Formula; Symmetry; System; Method; Remark; Result; experiment
scandium aluminum indium nitride (Sc4AlInN6); Pm; -; DFT (PBEsol); -; enthalpy of formation -1.49 eV/atom; -
CoCu; Pmmn; -; MEAM (force field); -; K0 164 GPa; -
NaCl-type HfC; -; -; DFT (PBE); doubtful: it includes the strain energy of another functional's geometry; enthalpy of formation -0.99 eV/atom; formation enthalpy -230.3 kJ/mol, or -1.193 eV/atom (B1, 298 K)
molybdenum nickel silicide (MoNiSi); F-43m; (110) slab, 7.9 Å thick layer; DFT (PBE); -; electron work function 4.68 eV; -
Cu3BrI2; Imm2; -; hybrid DFT (HSE06); -; calculated bandgap energy 2.41 eV; -
EuZn2PAs (11-20) surface; P3m1; 8.2 Å thick layer; SevenNet-l3i5 (machine-learned potential); -; E_surf 0.59 J/m^2; -
beryllium yttrium niobium silicide (Be2YNbSi2); P-3m1; neutral point defect Be_{Si}, 24-atom cell, μi = μi(pure element); DFT (PBE); -; formation enthalpy 1.09 eV; -
CrFe2; Fmmm; (001) surface, 5.9 Å film; DFT (PBEsol); not the ground state; electron work function 4.82 eV; -
quartz-type GeO2 (0001) surface; -; 5.8 Å thick layer; DFT (PBE); -; ionization potential (IP) 8.16 eV; -
MgSnGeO5; Amm2; F substituting for O (site 6 of 6), 1 in 30; DFT (r2SCAN); -; "unit-cell edge length a 10.06 angstrom; lattice parameter b 3.820 angstrom; cell parameter along the c axis 9.990 angstrom; mean distance between the dopant and its 3 nearest neighbours 2.171 angstrom; volume change per atom 1.720 %"; -
Sn4Ge4Te9S3; P1; -; optB88-vdW; -; me* 0.32 m0; -
Ba2LaRuO6; R-3; Ir substituting for Ru, 25% Ir; optB86b-vdW; doubtful: the moment doesn't fit the electron count, so bands are partly filled on this k-mesh; "total magnetization of the cell 6.558 Bohr magnetons; maximum atom-resolved spin moment 1.846 Bohr magnetons"; -